Within r2SCAN+U, Y2NiSiO6 [C2/m] is found to have a formation energy of -3.13 eV/atom.

Within r2SCAN+U+rVV10, NdNi2SbO6 [C2/m] is found to have a formation energy of -2.00 eV/atom.